Calculated properties

Within r2SCAN meta-GGA, CrZn4Se5 (space group Cm) is found to have a nearest neighbours (Zn–Se) of 2.44 Å and a nearest neighbours (Cr–Se) of 2.49 Å. MnNbHf (space group I4mm) was studied in r2SCAN meta-GGA, where its nearest neighbours (Nb–Mn) equals 2.62 Å and its nearest neighbours (Hf–Mn) equals 2.76 Å.